First-principles data

At the r2SCAN level, the gamma-O2Te(110) surface (P212121, orthorhombic) shows an ionisation energy of 6.3 eV.
According to r2SCAN+U, Fe2Mn2O13Sr6 (Cmmm, orthorhombic) has a ρ_calc of 5.29 g/cc and a decomposition energy (negative if stable) of 8 meV per atom.
At the r2SCAN level, Mg2N2Zn (P63/mmc, hexagonal) shows a magnetic moment per atom of 0.0 μ_B/atom.
At the r2SCAN level, H_i in Mg15Si (P-6m2, hexagonal) shows a binding energy of a single interstitial H atom of -0.09 eV, an effective volume of one added hydrogen atom of 3.0 Å^3 and a change in total magnetization of the cell upon insertion of one H atom of 0.00 Bohr magnetons.
At the HSE06 with spin-orbit coupling level, Mg3N6Te2 (R-3, rhombohedral) shows a calculated energy gap of 3.0 eV.
According to r2SCAN, V_O^{0} in geikielite (MgO3Ti) (O-rich conditions) has a defect formation enthalpy ΔHf of 6.4 eV.
According to r2SCAN, Co2Fe3Y (P6/mmm, hexagonal) has a ρ_calc of 7.14 g/cc, a decomposition energy (negative if stable) of 70 meV per atom, a cohesive energy Ec of 4.68 eV per atom and a N(EF) of 0.57 per eV per atom.
At the r2SCAN level, Sn3VMo3SbO16 (Cmm2) shows a cell volume per atom of 12 Å3/atom.
At the r2SCAN+rVV10 level, Hf2O3Te (P21/c, monoclinic) shows a ρ_calc of 9.46 g/cc, a decomposition energy (negative if stable) of 61 meV per atom and a cohesive energy Ec of 7.15 eV per atom.
At the r2SCAN level, Ta2RuAu (Pmma) shows a shear modulus μ of 45 GPa and an elastic modulus of 126 GPa.
According to r2SCAN, the Se3SrZr(101) surface (Pnma, orthorhombic) has an ionisation energy of 5.6 eV.
According to PBEsol, V5Re4S (Cmcm) has a magnetic moment per atom of 0.0 μ_B/atom.
According to r2SCAN, CaWO4 (I41/a) has an area-averaged γ of the equilibrium crystal shape (ECS) of 0.67 J/m2, a surface area fraction of the dominant form on the equilibrium crystal shape of 39 %, a flatness of the equilibrium crystal shape of 1.17, an elongation of the Wulff shape of 1, a sphericity of the equilibrium crystal shape of 0.94 and a formation energy E_f of 5 nm NPs of -2.806 eV per atom.
According to r2SCAN+rVV10, AgCd2HgInS4Te (P1, triclinic) has a ρ_calc of 5.68 g/cc, a decomposition energy (negative if stable) of 62 meV per atom and a cohesive energy Ec of 2.92 eV per atom.
At the r2SCAN+rVV10 level, MgBe3Te4 (Pmc21) shows a shear modulus μ of 29 GPa and an elastic modulus of 75 GPa.
At the HSE06 level, Nd2SSe2 (Pnma, orthorhombic) (remark: 4f levels left out) shows a calculated energy gap of 1.2 eV.